DFT results

Q: What does r²SCAN give for trigonal Si2Ge3C (P3m1)?
A: The formation energy is 0.40 eV per atom.

Q: What does PBEsol+D3(BJ) give for orthorhombic ordered Cd0.25Hg0.25Zn0.5Te (Amm2) (Cm order with 46% unlike pairs) (remark: doubtful: it includes the strain energy of another functional's geometry)?
A: The formation energy is -0.21 eV per atom.

Task: estimate the GGA-PBEsol result for tetragonal Zn2InP2 (I4/mmm).
Answer: formation energy 0.01 eV per atom

Q: What does r²SCAN give for Zr5Se3S (Cm)?
A: The formation energy is -1.33 eV per atom.